## orthorhombic TbCoH4 in Cmcm, No. 63
r²SCAN results
net magnetic moment excluding 4f moments: 0.00 μB per formula unit

## orthorhombic RhInSn2 in Cmcm, No. 63
r²SCAN results
plasma energy: 3.68 eV
rms Fermi velocity ⟨v_F²⟩^(1/2): 5.52 ×10⁵ m/s
product of resistivity and mean free path: 22.6 ×10⁻¹⁶ Ω m²
ħω_p,min: 3.34 eV
maximum plasma frequency: 4.14 eV
ρλ along the most favorable axis: 19.7 ×10⁻¹⁶ Ω m²

## tetragonal MoPd14Cu in P4/mmm, No. 123
r²SCAN results
ratio of absorption cross-section to particle volume for a small sphere suspended in water at wavelengths of 400 to 700 nm: 13 μm²/μm³
ratio of absorption cross-section to particle volume for a small sphere suspended in water at wavelengths of 700 to 1350 nm: 2.3 μm²/μm³

## trigonal Rb3CaHg2F9 in P-3m1, No. 164
r²SCAN results
energy separation ΔE to the next valence band: 0.00 eV

## Ti2MoMn in P4/mmm
r²SCAN results
width of the hyperbolic region: 0.00 eV
absorptive part ε_2 of the interband dielectric function averaged from 800 to 2500 nm: 48

## orthorhombic ordered Cs0.75Na0.25Si in Cmcm, No. 63
r²SCAN results
EFG tensor eigenvalue V_zz for Na: -2.16 ×10²¹ V/m²
asymmetry parameter η of the Na EFG tensor: 0.08
magnitude of e²qQ/h at the Na site: 5.42 MHz
highest zero-field quadrupole resonance frequency of the Na nuclei: 2.71 MHz

## tetragonal BaSr2CaAu in P4/mmm, No. 123
r²SCAN results
unscreened Drude ħω_p: 2.55 eV
minimum unscreened plasma energy over polarizations: 2.49 eV
lowest bulk plasmon energy: 4.18 eV
width of the transparent region above the plasmon frequency: 0.00 eV
plasmonic quality factor −ε_1/ε_2 at 633 nm: 0.56
solar absorptance α_s (opaque): 39 %

## tetragonal Y2ZrAg in P4/mmm, No. 123
r²SCAN results
average QTAIM atomic volume of Y: 19.1 Å3
average QTAIM atomic volume of Zr: 34.7 Å3
average QTAIM atomic volume of Ag: 29.6 Å3

## rhombohedral BaNiIr2 in R3m, No. 160
r²SCAN results
N(E_F): 0.65 per eV per atom

## orthorhombic ZrMnAl2 in Cmcm, No. 63
r²SCAN results
reflectance at 450 nm: 52 %
reflectance at 550 nm: 52 %
reflectance at 633 nm: 54 %
reflectance at 650 nm: 55 %

## tetragonal HoFe2B2 in I4/mmm, No. 139
r²SCAN results
imaginary part of the interband dielectric function at 0.5 eV: 36
imaginary part of the interband dielectric function at 0.75 eV: 30
imaginary part of the interband dielectric function at 1 eV: 25
imaginary part of the interband dielectric function at 1.25 eV: 27
imaginary part of the interband dielectric function at 1.5 eV: 22
imaginary part of the interband dielectric function at 2 eV: 19

## orthorhombic Ba2Sb2O7 in Imma, No. 74, 121Sb Mössbauer spectrum
r²SCAN results
mean isomer shift δ with respect to InSb: 7.70 mm/s